Relaxed structures from a DFT study of Re on W's site at the ⟨100⟩ edge dislocation in W (Im-3m)

They can include metastable forms and reference structures, such as a clean host or a free molecule. Learned potentials proposed many of the starting structures, and made any amorphous part.

The defect in the dipole's cell (ReW587), relaxed in PBEsol with the first 384 atoms held:
588
Lattice="33.445 0 0 0.0809 31.2054 2.2307 0 0 8.9226" pbc="T T T"
W 2.45 0.112 2.232
W 15.821 0.064 2.232
W 5.795 0.27 2.232
W 12.425 0.322 2.232
W 9.115 0.389 2.233
W 17.658 2.068 2.232
W 0.664 2.185 2.232
W 3.999 2.333 2.232
W 14.274 2.309 2.232
W 7.396 2.539 2.232
W 10.779 2.627 2.232
W 22.636 4.068 2.231
W 25.859 4.076 2.231
W 19.402 4.161 2.232
W 29.096 4.163 2.231
W 16.137 4.323 2.232
W 32.348 4.284 2.231
W 2.171 4.414 2.232
W 12.809 4.541 2.233
W 5.481 4.56 2.232
W 8.957 4.834 2.232
W 21.084 6.326 2.231
W 24.266 6.288 2.231
W 27.449 6.329 2.231
W 17.896 6.437 2.232
W 30.641 6.422 2.231
W 0.392 6.541 2.232
W 14.69 6.59 2.232
W 3.595 6.667 2.232
W 11.393 6.681 2.233
W 6.807 6.814 2.232
W 22.718 8.534 2.231
W 25.854 8.534 2.232
W 19.59 8.608 2.232
W 28.993 8.598 2.231
W 16.487 8.743 2.232
W 32.126 8.707 2.232
W 1.792 8.837 2.232
W 13.454 8.913 2.232
W 4.85 8.987 2.232
W 7.802 9.185 2.233
W 10.563 9.183 2.232
W 21.205 10.814 2.231
W 24.3 10.77 2.231
W 27.401 10.803 2.231
W 18.135 10.932 2.232
W 30.495 10.9 2.231
W 0.12 11.032 2.232
W 15.109 11.109 2.232
W 3.159 11.185 2.232
W 12.132 11.34 2.232
W 6.156 11.366 2.233
W 9.147 11.52 2.232
W 22.769 13.034 2.231
W 25.846 13.027 2.231
W 19.71 13.134 2.232
W 28.918 13.105 2.231
W 31.969 13.237 2.232
W 16.683 13.304 2.232
W 1.557 13.392 2.232
W 13.679 13.516 2.232
W 4.576 13.559 2.232
W 7.603 13.698 2.233
W 10.657 13.694 2.232
W 18.22 15.505 2.232
W 33.437 15.603 2.232
W 15.21 15.702 2.232
W 3.022 15.76 2.233
W 6.063 15.893 2.233
W 9.124 15.944 2.233
W 12.184 15.875 2.233
W 1.46 17.969 2.232
W 4.512 18.101 2.233
W 13.72 18.072 2.232
W 7.584 18.179 2.233
W 10.661 18.172 2.233
W 2.935 20.306 2.233
W 6.028 20.403 2.233
W 9.13 20.437 2.233
W 12.224 20.392 2.233
W 4.436 22.608 2.233
W 13.839 22.598 2.232
W 7.576 22.673 2.232
W 10.712 22.672 2.233
W 2.789 24.784 2.233
W 5.981 24.877 2.233
W 9.164 24.918 2.233
W 12.345 24.88 2.233
W 4.334 27.044 2.233
W 14.027 27.045 2.232
W 7.571 27.131 2.233
W 10.794 27.138 2.233
W 2.628 29.161 2.232
W 5.926 29.295 2.233
W 12.462 29.318 2.232
W 9.198 29.371 2.233
W 0.782 0.036 4.463
W 4.119 0.189 4.463
W 14.101 0.205 4.463
W 7.46 0.346 4.463
W 10.766 0.388 4.463
W 32.454 2.115 4.462
W 15.971 2.182 4.463
W 2.324 2.257 4.463
W 5.684 2.424 4.463
W 12.457 2.529 4.462
W 9.075 2.605 4.463
W 21.022 4.102 4.462
W 24.245 4.059 4.462
W 27.475 4.113 4.462
W 17.77 4.238 4.462
W 30.719 4.221 4.462
W 0.532 4.348 4.462
W 14.488 4.428 4.463
W 3.808 4.481 4.462
W 7.179 4.674 4.463
W 10.594 4.912 4.462
W 22.674 6.297 4.462
W 25.855 6.3 4.462
W 19.489 6.374 4.462
W 29.042 6.37 4.462
W 16.29 6.512 4.463
W 32.237 6.48 4.462
W 1.988 6.603 4.462
W 5.187 6.731 4.463
W 13.061 6.655 4.463
W 8.479 6.904 4.462
W 24.284 8.525 4.462
W 21.151 8.563 4.462
W 27.423 8.559 4.462
W 30.56 8.65 4.462
W 18.032 8.67 4.462
W 0.24 8.77 4.463
W 14.951 8.826 4.463
W 3.329 8.908 4.463
W 11.968 9.009 4.462
W 6.335 9.067 4.464
W 9.197 9.36 4.463
W 22.75 10.782 4.462
W 25.85 10.777 4.462
W 28.95 10.845 4.462
W 19.666 10.865 4.462
W 16.614 11.014 4.463
W 32.033 10.962 4.462
W 1.644 11.107 4.463
W 13.614 11.212 4.463
W 4.661 11.273 4.463
W 7.637 11.475 4.463
W 10.658 11.481 4.463
W 24.307 13.019 4.462
W 21.236 13.073 4.462
W 27.384 13.057 4.462
W 18.192 13.211 4.462
W 30.446 13.166 4.462
W 0.043 13.313 4.463
W 15.179 13.408 4.463
W 3.068 13.475 4.463
W 6.085 13.639 4.463
W 12.176 13.619 4.463
W 9.13 13.722 4.463
W 31.923 15.524 4.463
W 16.715 15.603 4.463
W 1.507 15.683 4.463
W 4.54 15.831 4.463
W 13.7 15.797 4.463
W 7.59 15.933 4.464
W 10.656 15.926 4.463
W 2.984 18.04 4.463
W 15.238 17.995 4.463
W 12.194 18.133 4.463
W 6.046 18.15 4.464
W 9.123 18.187 4.464
W 13.764 20.341 4.463
W 4.48 20.361 4.463
W 7.579 20.429 4.463
W 10.68 20.424 4.464
W 2.869 22.557 4.463
W 6.007 22.647 4.463
W 12.279 22.643 4.463
W 9.146 22.681 4.463
W 4.387 24.836 4.464
W 13.94 24.833 4.463
W 7.574 24.906 4.463
W 10.756 24.91 4.463
W 2.711 26.986 4.463
W 5.955 27.093 4.463
W 9.185 27.148 4.463
W 12.408 27.104 4.463
W 4.28 29.231 4.463
W 14.113 29.237 4.463
W 7.566 29.345 4.463
W 10.829 29.363 4.463
W 2.45 0.112 6.693
W 15.821 0.064 6.694
W 5.795 0.27 6.694
W 12.425 0.322 6.694
W 9.115 0.389 6.694
W 17.658 2.068 6.693
W 0.664 2.185 6.693
W 3.999 2.333 6.693
W 14.274 2.309 6.694
W 7.396 2.539 6.694
W 10.779 2.627 6.694
W 22.636 4.068 6.693
W 25.859 4.076 6.693
W 19.402 4.161 6.693
W 29.096 4.163 6.693
W 16.137 4.323 6.693
W 32.348 4.284 6.693
W 2.171 4.414 6.693
W 12.809 4.541 6.694
W 5.481 4.56 6.694
W 8.957 4.834 6.694
W 21.084 6.326 6.693
W 24.266 6.288 6.693
W 27.449 6.329 6.693
W 17.896 6.437 6.693
W 30.641 6.422 6.693
W 0.392 6.541 6.693
W 14.69 6.59 6.693
W 3.595 6.667 6.693
W 11.393 6.681 6.694
W 6.807 6.814 6.693
W 22.718 8.534 6.693
W 25.854 8.534 6.693
W 19.59 8.608 6.693
W 28.993 8.598 6.693
W 16.487 8.743 6.693
W 32.126 8.707 6.693
W 1.792 8.837 6.693
W 13.454 8.913 6.693
W 4.85 8.987 6.694
W 7.802 9.185 6.694
W 10.563 9.183 6.694
W 21.205 10.814 6.693
W 24.3 10.77 6.692
W 27.401 10.803 6.693
W 18.135 10.932 6.693
W 30.495 10.9 6.693
W 0.12 11.032 6.693
W 15.109 11.109 6.693
W 3.159 11.185 6.693
W 12.132 11.34 6.693
W 6.156 11.366 6.694
W 9.147 11.52 6.694
W 22.769 13.034 6.693
W 25.846 13.027 6.693
W 19.71 13.134 6.693
W 28.918 13.105 6.693
W 31.969 13.237 6.693
W 16.683 13.304 6.693
W 1.557 13.392 6.693
W 13.679 13.516 6.694
W 4.576 13.559 6.694
W 7.603 13.698 6.694
W 10.657 13.694 6.694
W 18.22 15.505 6.693
W 33.437 15.603 6.694
W 15.21 15.702 6.693
W 3.022 15.76 6.694
W 6.063 15.893 6.694
W 9.124 15.944 6.694
W 12.184 15.875 6.694
W 1.46 17.969 6.694
W 4.512 18.101 6.694
W 13.72 18.072 6.694
W 7.584 18.179 6.694
W 10.661 18.172 6.694
W 2.935 20.306 6.694
W 6.028 20.403 6.694
W 9.13 20.437 6.694
W 12.224 20.392 6.694
W 4.436 22.608 6.694
W 13.839 22.598 6.694
W 7.576 22.673 6.694
W 10.712 22.672 6.694
W 2.789 24.784 6.694
W 5.981 24.877 6.694
W 9.164 24.918 6.694
W 12.345 24.88 6.694
W 4.334 27.044 6.694
W 14.027 27.045 6.694
W 7.571 27.131 6.694
W 10.794 27.138 6.694
W 2.628 29.161 6.694
W 5.926 29.295 6.694
W 12.462 29.318 6.694
W 9.198 29.371 6.694
W 0.782 0.036 8.924
W 4.119 0.189 8.924
W 14.101 0.205 8.925
W 7.46 0.346 8.925
W 10.766 0.388 8.925
W 32.454 2.115 8.924
W 15.971 2.182 8.924
W 2.324 2.257 8.924
W 5.684 2.424 8.925
W 12.457 2.529 8.924
W 9.075 2.605 8.925
W 21.022 4.102 8.924
W 24.245 4.059 8.924
W 27.475 4.113 8.924
W 17.77 4.238 8.924
W 30.719 4.221 8.924
W 0.532 4.348 8.924
W 14.488 4.428 8.925
W 3.808 4.481 8.924
W 7.179 4.674 8.924
W 10.594 4.912 8.924
W 22.674 6.297 8.924
W 25.855 6.3 8.924
W 19.489 6.374 8.924
W 29.042 6.37 8.923
W 16.29 6.512 8.924
W 32.237 6.48 8.924
W 1.988 6.603 8.924
W 5.187 6.731 8.925
W 13.061 6.655 8.925
W 8.479 6.904 8.924
W 24.284 8.525 8.924
W 21.151 8.563 8.924
W 27.423 8.559 8.924
W 30.56 8.65 8.924
W 18.032 8.67 8.924
W 0.24 8.77 8.924
W 14.951 8.826 8.924
W 3.329 8.908 8.924
W 11.968 9.009 8.924
W 6.335 9.067 8.925
W 9.196 9.36 8.925
W 22.75 10.782 8.924
W 25.85 10.777 8.924
W 28.95 10.845 8.924
W 19.666 10.865 8.924
W 16.614 11.014 8.925
W 32.033 10.962 8.924
W 1.644 11.107 8.925
W 13.614 11.212 8.924
W 4.661 11.273 8.925
W 7.637 11.475 8.925
W 10.658 11.481 8.925
W 24.307 13.019 8.924
W 21.236 13.073 8.924
W 27.384 13.057 8.924
W 18.192 13.211 8.924
W 30.446 13.166 8.924
W 0.043 13.313 8.925
W 15.179 13.408 8.924
W 3.068 13.475 8.924
W 6.085 13.639 8.925
W 12.176 13.619 8.925
W 9.13 13.722 8.925
W 31.923 15.524 8.924
W 16.715 15.603 8.924
W 1.507 15.683 8.924
W 4.54 15.831 8.924
W 13.7 15.797 8.924
W 7.59 15.933 8.924
W 10.656 15.926 8.924
W 2.984 18.04 8.924
W 15.238 17.995 8.924
W 12.194 18.133 8.924
W 6.046 18.15 8.924
W 9.123 18.187 8.924
W 13.764 20.341 8.924
W 4.48 20.361 8.924
W 7.579 20.429 8.924
W 10.68 20.424 8.924
W 2.869 22.557 8.924
W 6.007 22.647 8.924
W 12.279 22.643 8.924
W 9.146 22.681 8.924
W 4.387 24.836 8.924
W 13.94 24.833 8.924
W 7.574 24.906 8.924
W 10.756 24.91 8.924
W 2.711 26.986 8.924
W 5.955 27.093 8.924
W 9.185 27.148 8.924
W 12.408 27.104 8.924
W 4.28 29.231 8.924
W 14.113 29.237 8.924
W 7.566 29.345 8.924
W 10.829 29.363 8.924
W 24.231 1.832 2.231
W 20.969 1.884 2.232
W 27.504 1.912 2.231
W 30.803 2.046 2.232
W 21.246 15.332 2.231
W 24.306 15.264 2.231
W 27.366 15.316 2.231
W 30.407 15.447 2.232
W 22.773 17.516 2.231
W 25.825 17.514 2.231
W 28.852 17.649 2.231
W 19.751 17.69 2.231
W 31.871 17.814 2.232
W 16.746 17.902 2.232
W 24.28 19.697 2.227
W 27.271 19.846 2.231
W 21.294 19.864 2.231
W 30.269 20.022 2.232
W 18.319 20.097 2.231
W 33.309 20.173 2.232
W 15.294 20.275 2.232
W 22.854 22.011 2.234
W 25.624 22.024 2.232
W 28.579 22.22 2.232
W 19.969 22.294 2.233
W 31.638 22.369 2.232
W 1.303 22.499 2.232
W 16.941 22.464 2.232
W 26.624 24.395 2.22
W 22.052 24.533 2.223
W 29.836 24.54 2.233
W 18.738 24.617 2.232
W 33.039 24.665 2.232
W 15.532 24.769 2.232
W 24.516 26.364 2.233
W 27.958 26.647 2.23
W 20.617 26.662 2.229
W 31.263 26.793 2.233
W 1.084 26.923 2.232
W 17.29 26.883 2.232
W 22.659 28.558 2.223
W 26.045 28.673 2.232
W 19.153 28.895 2.232
W 29.436 28.877 2.232
W 32.767 29.022 2.232
W 15.771 29.138 2.232
W 24.315 30.81 2.231
W 21.008 30.877 2.232
W 27.637 30.939 2.231
W 17.609 31.141 2.232
W 30.983 31.097 2.232
W 22.601 1.839 4.462
W 25.862 1.861 4.462
W 19.318 1.967 4.463
W 29.15 1.977 4.462
W 22.774 15.281 4.462
W 25.839 15.275 4.462
W 19.73 15.409 4.462
W 28.889 15.376 4.462
W 24.299 17.489 4.462
W 21.253 17.587 4.462
W 27.342 17.57 4.462
W 30.36 17.733 4.462
W 18.25 17.799 4.462
W 33.386 17.894 4.462
W 22.771 19.726 4.462
W 25.79 19.738 4.462
W 28.766 19.936 4.462
W 19.814 19.994 4.462
W 31.785 20.1 4.462
W 1.396 20.244 4.463
W 16.814 20.192 4.462
W 24.226 21.858 4.462
W 27.093 22.148 4.462
W 21.454 22.196 4.463
W 30.102 22.298 4.462
W 18.475 22.382 4.463
W 33.191 22.436 4.463
W 15.397 22.537 4.463
W 24.973 24.304 4.463
W 28.252 24.476 4.462
W 20.373 24.555 4.462
W 31.446 24.603 4.463
W 1.194 24.726 4.463
W 17.138 24.695 4.462
W 22.868 26.273 4.463
W 26.269 26.534 4.462
W 29.627 26.727 4.463
W 18.937 26.777 4.462
W 32.9 26.858 4.463
W 15.658 26.969 4.463
W 24.365 28.594 4.462
W 20.981 28.665 4.463
W 27.754 28.786 4.462
W 17.458 29.024 4.462
W 31.109 28.952 4.463
W 0.977 29.092 4.463
W 22.665 30.807 4.462
W 25.971 30.862 4.462
W 19.332 30.997 4.462
W 29.313 31.02 4.463
W 32.649 31.171 4.463
W 24.231 1.832 6.693
W 20.969 1.884 6.693
W 27.504 1.913 6.693
W 30.803 2.046 6.693
W 21.246 15.332 6.693
W 24.306 15.264 6.693
W 27.366 15.316 6.693
W 30.407 15.447 6.693
W 22.773 17.516 6.694
W 25.825 17.514 6.693
W 28.852 17.649 6.693
W 19.75 17.69 6.693
W 31.871 17.814 6.693
W 16.746 17.902 6.693
W 24.281 19.697 6.697
W 27.271 19.846 6.693
W 21.294 19.864 6.693
W 30.269 20.022 6.693
W 18.319 20.097 6.693
W 33.309 20.173 6.693
W 15.294 20.275 6.693
W 22.853 22.011 6.69
W 25.624 22.024 6.691
W 28.579 22.22 6.693
W 19.969 22.294 6.692
W 31.638 22.369 6.693
W 1.303 22.499 6.693
W 16.941 22.464 6.693
W 26.624 24.395 6.705
W 22.052 24.533 6.699
W 29.836 24.54 6.692
W 18.738 24.616 6.693
W 33.039 24.665 6.693
W 15.532 24.769 6.693
W 24.516 26.364 6.691
W 27.958 26.647 6.695
W 20.617 26.662 6.695
W 31.264 26.793 6.693
W 1.084 26.923 6.694
W 17.29 26.883 6.693
W 22.659 28.558 6.701
W 26.045 28.673 6.692
W 19.153 28.895 6.692
W 29.436 28.877 6.693
W 32.767 29.022 6.693
W 15.771 29.139 6.693
W 24.315 30.811 6.693
W 21.008 30.877 6.693
W 27.637 30.939 6.693
W 17.609 31.142 6.693
W 30.983 31.097 6.693
W 22.601 1.839 8.924
W 25.862 1.861 8.923
W 19.318 1.967 8.923
W 29.15 1.977 8.924
W 22.774 15.283 8.923
W 25.839 15.276 8.923
W 19.73 15.41 8.924
W 28.888 15.376 8.923
W 24.299 17.491 8.923
W 21.255 17.591 8.923
W 27.341 17.573 8.923
W 30.36 17.732 8.924
W 18.25 17.798 8.924
W 33.386 17.894 8.924
W 22.775 19.739 8.924
W 25.783 19.75 8.923
W 28.767 19.934 8.924
W 19.812 19.992 8.924
W 31.784 20.099 8.924
W 1.396 20.244 8.924
W 16.814 20.193 8.923
W 24.231 21.92 8.923
W 27.1 22.14 8.923
W 21.451 22.189 8.924
W 30.1 22.298 8.924
W 18.474 22.381 8.924
W 33.19 22.436 8.924
W 15.396 22.536 8.924
Re 25.014 24.325 8.925
W 28.258 24.476 8.923
W 20.365 24.553 8.923
W 31.445 24.603 8.924
W 1.195 24.727 8.924
W 17.136 24.694 8.924
W 22.939 26.19 8.924
W 26.28 26.55 8.924
W 29.629 26.727 8.924
W 18.932 26.777 8.923
W 32.9 26.858 8.924
W 15.658 26.969 8.924
W 24.365 28.589 8.923
W 20.973 28.666 8.924
W 27.756 28.789 8.924
W 17.457 29.025 8.924
W 31.109 28.952 8.924
W 0.977 29.092 8.924
W 22.665 30.808 8.923
W 25.972 30.863 8.924
W 19.331 30.998 8.924
W 29.315 31.021 8.924
W 32.649 31.171 8.924
